First-principles data

According to r2SCAN+rVV10 with HSE06 band edges, a La atom occupying a B lattice site (La_{B}) in h-boron nitride (Δμi = 0 for all elements, relative to the elemental phases) (remark: not converged with the cell's size; not checked against measurements) has a defect formation energy at mid-gap of 3.93 eV and a thermodynamically stable charge state at EF = E_VBM + Eg/2 of 0.00 e.
At the HSE06 level, MgAg2In (Fm-3m) (r2SCAN structure) (remark: the lattice has imaginary phonons at 295 K in one or more functionals) shows a vF (Fermi-surface average) of 15.8 ×10⁵ m/s.
According to transition-state theory on HSE06-D3(BJ)//r2SCAN+rVV10, the ligand transfer F* + SiCl4 → Cl* + SiFCl3, which hands Cl to a top Sn atom (originally bonded to 5 O and 1 F) on fluorinated rutile SnO2(110), with 9.3 F per nm² (1.29 nm² cell) (remark: r2SCAN+rVV10 missed its lab check on barriers; sensitive to the slab's thickness) has a log10 of the rate in s⁻¹ at which a free site reacts over the barrier with the gas at 1 Torr, 150 °C of -8.5, a log10 of the rate in s⁻¹ at which a free site reacts over the barrier with the gas at 1 Torr, 250 °C of -6.7, a log10 of the rate in s⁻¹ at which a free site reacts over the barrier with the gas at 1 Torr, 350 °C of -5.5, a log10(k/s⁻¹) from the adsorbed state at 150 °C of -3.2, a log10(k/s⁻¹) from the adsorbed state at 250 °C of -0.4 and a log10(k/s⁻¹) from the adsorbed state at 350 °C of 1.5.
According to r2SCAN+rVV10, Hf adatom on free-standing 1H-MoS2 monolayer with a MoS_6 vacancy, one Mo removed with all six nearest S (at the top of the penetration barrier) (remark: the spin state depends on the k-mesh) has a Hirshfeld-partitioned spin magnetization on Hf of 0.32 μ_B and a total spin moment of the cell of 2 μ_B.
At the HSE06+D3(BJ) level, an O dangling bond backed by one Hf near the amorphous HfO2/monolayer WSe2 interface (a-HfO2 side of interface 1, d = 1.3 Å) (remark: one site in one model) shows a spin-only total magnetic moment of the supercell, charge state +1 of 0.00 μ_B, a shortest bond distance from the O atom, to a neighbouring Se, charge state +1 of 1.722 Å and an IAO atomic charge of O for the defect in charge state +1 of -0.78 e.
At the PBEsol + Boltzmann transport with electron-phonon scattering level, L12 ZrRh3 (remark: the same calculation in r2SCAN missed its lab check on Hall coefficients for a constant mean free path) shows an ordinary RH (295 K, B → 0) of 2.47 ×10⁻¹⁰ m³/C and a phonon-limited Hall mobility μH at 295 K of 22 cm2/V·s.
At the RPBE on rescaled r2SCAN geometries level, C trapped at a vacancy of Al in RhAl (Pm-3m) (C next to 1 Al and 4 Rh, including the vacancy's formation, C taken from CH4 with release of H2, removed Al referred to the pure element) (remark: not checked against measurements) shows a dissolution energy neglecting zero-point vibrations of 6.89 eV and a solution energy with zero-point vibrational energy (ZPVE) evaluated at the r2SCAN level of 6.34 eV.
At the transition-state theory on rev-vdW-DF2//r2SCAN+rVV10 level, the reaction SiH2* → SiH* + H* (decomposition of an adsorbed fragment; the group's H moves to a surface Si atom that is bonded to its site) bridging neighbouring atoms of two dimers in one row (Si and Si) on otherwise clean Si(001) surface in its 2×1 reconstruction under +1.5% in-plane strain (2.44 nm² simulation cell) (remark: r2SCAN+rVV10 missed its lab check on barriers; a bare dimer is flat rather than buckled in some state; a state with two lone dangling bonds may have a lower, spin-polarized form; its electronic state is in doubt; on this stretched face a flat dimer may be lower) shows a log₁₀ of the first-order rate constant for barrier crossing at 400 °C, in s⁻¹ of 8.0, a log₁₀ of the first-order rate constant for barrier crossing at 600 °C, in s⁻¹ of 9.2, a log₁₀ of the first-order rate constant for barrier crossing at 800 °C, in s⁻¹ of 10.0 and a log₁₀ of the first-order rate constant for barrier crossing at 1000 °C, in s⁻¹ of 10.5.
At the rev-vdW-DF2 level, CH3N adsorbed on Ru(10-11) (remark: this method missed its lab check) shows a formation energy relative to CH4(g), NH3(g) and H2(g) of -0.32 eV.
At the RPBE//r2SCAN+rVV10 level, the reaction HfI2* + F* + SiI4(g) → HfI3* + SiFI3(g) at a top Hf atom (originally bonded to 6 F) on (100) HfF4 surface (in-plane supercell area: 1.52 nm2) (remark: not checked against measurements; a state may be metastable) shows an energy change on ligand uptake of 0.74 eV.
At the r2SCAN+rVV10 level, a substrate-free ZrO2 film with a thickness of 5 cation layers, cut parallel to the (111) plane of the polar Pca21 crystal (polar axis ∥ c, double-sided H2O adsorption at 6 per 46 Å² per face) (remark: not checked against measurements) shows an effective co-ordination number of cation layer 1, counting inwards from the face with positive bound polarisation charge of 6.4, an effective co-ordination number of cation layer 2, counting inwards from the face with positive bound polarisation charge of 6.5, an effective co-ordination number of cation layer 3, counting inwards from the face with positive bound polarisation charge of 6.5, an effective co-ordination number of cation layer 4, counting inwards from the face with positive bound polarisation charge of 6.5 and an effective co-ordination number of cation layer 5, counting inwards from the face with positive bound polarisation charge of 6.6.
At the r2SCAN+rVV10 level, Pca2₁ HfO2 with 6.25% Co on cation sites, compensated by vacancies on 3.12% of O sites (0 GPa, Hf30Co2O62 quasirandom supercell, single configuration, single domain, 1-axis on the long axis, 3-axis on the polarization vector as defined from cubic fluorite) (remark: not checked against measurements) shows a stiffness matrix element C44 of 85 GPa, a stiffness matrix element C55 of 81 GPa and a stiffness matrix element C66 of 118 GPa.
At the LDA level, 6.25 cat% Al-doped polar orthorhombic HfO2 (Pca21) with charge-compensating vacancies on 1.56% of the oxygen sites and dopants sequentially filling neighboring cation layers perpendicular to the c axis (uniform P → −P switching, polar ↔ spacer layer conversion, unstressed Hf30Al2O63 cell) (remark: the same calculation in r2SCAN+rVV10 missed its lab check; another path to the same state is lower; real films switch at far lower fields) shows a forward-switching intrinsic Ec, from the steepest gradient of the energy–polarization path of 18.9 MV/cm and an intrinsic coercive field from the maximum slope of the switching path, backward of 14.7 MV/cm.
At the r2SCAN+rVV10//rev-vdW-DF2 level, the reaction AlF2I* → AlF2* + I* on Al/Ir-terminated IrAl(110) (remark: this method puts whole depositions too far uphill; a pose with a barely broken bond is lower) shows a ΔE_rxn (species adsorbed separately) of -0.44 eV.
At the transition-state theory on rev-vdW-DF2//r2SCAN+rVV10 (no better than guessing on published processes) level, the initial uptake of tetrakis(tert-butoxo)hafnium after the inhibitor (dimethylamino)trimethylsilane (100 Pa; a full layer wherever it stays) on clean Cu(111) surface versus an a-SiO2 surface with 4.1 OH groups per nm² (precursor partial pressure 10 Pa) (remark: this method missed its lab check on sticking probabilities; first steps on ideal surfaces, not a film's selectivity; one patch of a glass that a learned potential made; the slab has a lower form; this approach missed its lab check on selectivity; uptake on SiO2 is rough) shows a lg of the substrate-to-substrate uptake rate ratio, Cu(111) divided by SiO2, T = 150 °C of 29.2.
According to HSE06, a Mg atom occupying a Ga lattice site (Mg_{Ga}) in beta-gallia (C2/m) (at the 4i position with 6 O nearest neighbours at 2.00 Å on average) (remark: a lower state may be missing; the host's gap may be too narrow; not checked against measurements) has a trap level Et − Ev (0/-1) of 0.80 eV and a trap depth Ec − Et (0/-1) of 3.43 eV. As measured, Ga2O3 (β, C2/m) has a defect level above the valence band of 1.05 eV (for Mg, acceptor, peak specific to Mg doping, approximate, PICTS) and a defect level above the valence band of 1.1 eV (single crystal, for Mg, acceptor (0/-), level assumed equal to activation energy, resistivity activation energy).
According to ωB97M-V//ωB97X-D3(BJ), the gas-phase dissociation In(CH2Ph)Cl2⁻ → In(CH2Ph)Cl⁻ + Cl (remark: not checked against measurements) has a dissociation energy (T = 0 K) of 3.26 eV.
According to RPBE-D3//r2SCAN+rVV10, HNEtMe adsorbed on α-cristobalite SiO2(101) with 4.9 single silanols per nm² (coverage 0.61 per nm², intact) (remark: the same calculation in r2SCAN+rVV10 missed its lab check; at best metastable, as a reacted form is lower in r2SCAN+rVV10) has an E_ads (negative for stable adsorption) of -0.94 eV.
According to r2SCAN+rVV10, an isolated Cu adatom on Cu(111) with 0.25 ML of Au substituted into the surface layer (remark: the added element's arrangement is assumed) has a d(ad–Cu), shortest, most stable site of 2.36 Å, an adsorption height at the most stable site, measured from the clean surface's topmost atom of 1.57 Å, a QTAIM (Bader) charge at the minimum-energy site of 0.12 e and an unsigned Hirshfeld spin moment of the adatom in its ground-state adsorption site of 0.00 μ_B.
At the harmonic transition-state theory on r2SCAN+rVV10//rev-vdW-DF2 level, the reaction Mo(N(CH3)2)* → Mo* + N(CH3)2* on Mo(110) precovered with 10.7 O per nm² (1.12 nm² cell) (remark: the same calculation in rev-vdW-DF2 missed its lab check on clean surfaces' barriers; the layer rearranges into a higher form than its reference, and a lower one may exist; the layer has a lower arrangement that the search missed; the barrier may be too high, as the path starts above the reactants' lowest state) shows a lg(k_fwd/s⁻¹) at 200 °C of -3.5, a lg(k_fwd/s⁻¹) at 300 °C of -0.6 and a lg(k_fwd/s⁻¹) at 400 °C of 1.4.
According to r2SCAN+rVV10 on rev-vdW-DF2 geometries, Ta/1H-NbS2 monolayer with one upper-face S monovacancy (one Ta atom, no substrate) (remark: not checked against measurements; from below, a trap on the path costs more to leave; noisy, as this method makes the sheet falsely magnetic) has a penetration barrier from above, relative to the landing site of 1.45 eV and an energy barrier for penetration through the sheet from below, measured from the landing site of 1.67 eV.
According to ωB97M-V//ωB97X-D3(BJ), gaseous HfOI⁺ (cation of: iodooxohafnium) has a ground state multiplicity M of 1.
At the HSE06 on r2SCAN geometries level, an O atom (bonded to 3 In at 2.05 to 2.12 Å) in amorphous In-Zn oxide (In:Zn = 5:1) (defect-free, quenched sample 1) (remark: such values missed their lab check; a learned potential made the glass) shows a ¹⁷O quadrupolar coupling constant C_Q of 3.53 MHz.
According to ωB97X-D3(BJ), gaseous BMe2(PH3) (name: dimethyl(phosphine)boron) has a ZPVE of 2.842 eV.
At the scalar-relativistic r2SCAN level, the isolated neutral Co–Xe diatomic system (different orbitals for different spins, lowest state found) (remark: spin-contaminated, so the true ground state's may differ) shows a number of excess majority-spin electrons at a distance of 2 Å of 1.
At the HSE06 (partly with r2SCAN force constants) + T-matrix and Boltzmann transport level, Fe on C's site in 4H-SiC (P63mc) (4H polytype, quasi-cubic (k) C site, charge +2, 2 unpaired electrons, Fe relaxed off the site, no free-carrier scattering, 1e20 defects/cm³) (remark: the same calculation in r2SCAN missed its lab check on dopants that give free carriers; the defect's scattering is probably a little low; leaves out scattering by the defect's spin or reorientation; from a small supercell, whose images affect the defect strongly) shows a ⟨τph-def⁻¹⟩ at 2 THz (IFC perturbation only) of 0.25 ns⁻¹, a ⟨τph-def⁻¹⟩ at 3 THz (IFC perturbation only) of 1.4 ns⁻¹, a ⟨τph-def⁻¹⟩ at 4 THz (IFC perturbation only) of 6.2 ns⁻¹, a ⟨τph-def⁻¹⟩ at 6 THz (IFC perturbation only) of 83 ns⁻¹, a ⟨τph-def⁻¹⟩ at 8 THz (IFC perturbation only) of 180 ns⁻¹ and a ⟨τph-def⁻¹⟩ at 12 THz (IFC perturbation only) of 130 ns⁻¹.
At the ωB97M-V//ωB97X-D3(BJ) level, the gas-phase dissociation Nb(NtBu)F3⁺ → Nb(NtBu)F2⁺ + F (remark: not checked against measurements) shows a dissociation energy (T = 0 K) of 4.43 eV.
At the scalar-relativistic r2SCAN level, an isolated pair of neutral Mn and Xe atoms (lowest electronic state found, spin-unrestricted) shows a number of excess majority-spin electrons at a distance of 0.3 Å of 1, a number of excess majority-spin electrons at a distance of 0.35 Å of 1, a number of excess majority-spin electrons at a distance of 0.4 Å of 1, a number of excess majority-spin electrons at a distance of 0.45 Å of 1, a number of excess majority-spin electrons at a distance of 0.5 Å of 1 and a number of excess majority-spin electrons at a distance of 0.6 Å of 1.
According to CCSD(T)//ωB97X-D3(BJ), the ReO⁺ + O + 2e⁻ channel in electron ionization of gaseous ReO2 (remark: not checked against measurements; a large triples correction; a ground state's spin is unsure) has a 0 K thermochemical limit for the reaction of 15.20 eV.
At the harmonic transition-state theory on r2SCAN+rVV10//rev-vdW-DF2 level, Ti(NH3)I4* dissociation into TiI4* and NH3* on the N/Ti-terminated TiN(100) surface (remark: the same calculation in rev-vdW-DF2 missed its lab check on barriers; no saddle, and the path may rise further) shows a lg(k_fwd/s⁻¹) at 200 °C of -5.8, a lg(k_fwd/s⁻¹) at 300 °C of -2.2 and a lg(k_fwd/s⁻¹) at 400 °C of 0.4.
At the ωB97M-V//ωB97X-D3(BJ) level, gaseous WCp(CO)2⁻ (triplet, anion of: dicarbonyl(cyclopentadienyl)tungsten) (remark: a ground state's spin is unsure) shows a ΔE_elec(singlet − triplet) of 0.01 eV.
According to r2SCAN+rVV10, the reaction Mg-O + H2O → Mg-OH + H-O of one molecule with one Mg-O bond in non-crystalline CaMgSi2O6 (at one 2.01 Å bond picked as typical, with the attacked Mg bonded to 6 O, and the leaving O to 1 Si, 2 Mg and 1 Ca at angles of 100°, 110° and 126° to the bond) (remark: barely checked against measurements; a learned potential made the glass; other bonds change too; probably about 0.2 eV too low, to judge by coupled cluster on molecules; the search is unsure in glasses with a metal; the attacked bond doesn't fully break) has a transition-state energy relative to the gas-phase molecule and pristine glass of 0.99 eV.